Computed values

La₃Au₄ [R3̄] / r2SCAN / −ΔE_rxn for N₂ uptake 4.08 eV per molecule / first-step N₂ uptake by mass 1.2 %
Ca₂CuZnGeAs [P6̄m2] / r2SCAN / −ΔE_rxn for N₂ uptake 1.89 eV per molecule / first-step N₂ uptake by mass 1.2 %
Sr2AgGe [Amm2] / r2SCAN+rVV10 / −ΔE_rxn for N₂ uptake 2.60 eV per molecule
LaPdBi [P63mc] / r2SCAN / −ΔE_rxn for N₂ uptake 0.87 eV per molecule / first-step N₂ uptake by mass 2.3 %
Mg3GePo4 [Pm-3m] / r2SCAN / −ΔE_rxn for N₂ uptake 1.38 eV per molecule / first-step N₂ uptake by mass 2.9 %
MnCoAs [P4/nmm] / r2SCAN / −ΔE_rxn for N₂ uptake 1.19 eV per molecule / first-step N₂ uptake by mass 7.4 %
cubic Laves phase LaPt₂ / r2SCAN / −ΔE_rxn for N₂ uptake 3.03 eV per molecule / first-step N₂ uptake by mass 0.4 %
LaNiSb [P6₃/mmc] / r2SCAN / −ΔE_rxn for N₂ uptake 1.70 eV per molecule / first-step N₂ uptake by mass 1.5 %
SrSn [Cmcm] / r2SCAN / −ΔE_rxn for N₂ uptake 0.61 eV per molecule / first-step N₂ uptake by mass 4.5 %
Li₂Pt₅Al [Pbam] / r2SCAN / −ΔE_rxn for N₂ uptake 1.68 eV per molecule / first-step N₂ uptake by mass 1.4 %
Ca₂CuSn₂As [R3m] / r2SCAN / −ΔE_rxn for N₂ uptake 0.83 eV per molecule / first-step N₂ uptake by mass 3.1 %